1. AgAlO2 (I-42d): DFT-PBEsol energy relative to the R-3m structure 146.8 meV/atom
2. ordered SrSe0.5Te0.5 (R3m, rhombohedral): PET-OMAD-S (machine-learned potential) energy relative to the R-3m structure 65.98 meV/atom
3. BSe (boron monoselenide) (Fmm2, orthorhombic): DFT (LDA) (remark: doubtful: it includes the strain energy of another functional's geometry) energy relative to the R-3m structure 19.76 meV/atom
4. AgAlS2 (silver aluminum sulfide) (R3m, rhombohedral): DFT-HSE06 (remark: doubtful: it includes the strain energy of another functional's geometry) energy relative to the R-3m structure 33.67 meV/atom